- PdNi12Ag3 (P4/mmm): PET-OMat-S (machine-learned potential) elastic constant C44 99.44 GPa, Poisson's ratio (Hill average) 0.322, longitudinal speed of sound in a polycrystal 5.271 km/s, transverse speed of sound in a polycrystal 2.704 km/s, elastic Debye temperature 390.5 K
- Hg3S2Se (R3m): Stillinger-Weber (force field) elastic constant C44 20.00 GPa, Poisson's ratio (Hill average) 0.341, longitudinal speed of sound in a polycrystal 3.410 km/s, transverse speed of sound in a polycrystal 1.676 km/s, elastic Debye temperature 189.0 K
- Fe2CoPtNi2 (P4mm): DFT-PBEsol elastic constant C44 112.8 GPa, Poisson's ratio (Hill average) 0.322, longitudinal speed of sound in a polycrystal 5.474 km/s, transverse speed of sound in a polycrystal 2.806 km/s, elastic Debye temperature 413.0 K
- KSnBi (P63mc): DFT (LDA) elastic constant C44 14.89 GPa, Poisson's ratio (Hill average) 0.253, longitudinal speed of sound in a polycrystal 2.729 km/s, transverse speed of sound in a polycrystal 1.570 km/s, elastic Debye temperature 157.5 K
- LaNi4Al2 (I4/mmm): MACE-MPA-0 (machine-learned potential) elastic constant C44 46.85 GPa, Poisson's ratio (Hill average) 0.315, longitudinal speed of sound in a polycrystal 4.961 km/s, transverse speed of sound in a polycrystal 2.580 km/s, elastic Debye temperature 350.9 K
- MnSi (P213), constrained to the WSi lattice: DFT-r2SCAN elastic constant C44 46.12 GPa, largest spin moment on one atom 2.906 μB, Poisson's ratio (Hill average) -0.083, longitudinal speed of sound in a polycrystal 4.391 km/s, transverse speed of sound in a polycrystal 3.221 km/s, elastic Debye temperature 425.2 K [measured: unstrained MnSi (B20, P213): ordered moment = 0.4 μB (for Mn, approximate, helical ordered state), Debye temperature = 660 K (from elastic constants)]
- Sr2SH2 (P-3m1): PET-MAD-S 1.6 (machine-learned potential) elastic constant C44 38.17 GPa, Poisson's ratio (Hill average) 0.191, longitudinal speed of sound in a polycrystal 5.273 km/s, transverse speed of sound in a polycrystal 3.258 km/s, elastic Debye temperature 387.7 K
- Ga3AlBSb5 (R3m): PET-OMat-S (machine-learned potential) elastic constant C44 27.26 GPa, Poisson's ratio (Hill average) 0.256, Vickers hardness (empirical estimate) 4.501 GPa, longitudinal speed of sound in a polycrystal 4.205 km/s, transverse speed of sound in a polycrystal 2.410 km/s, elastic Debye temperature 263.5 K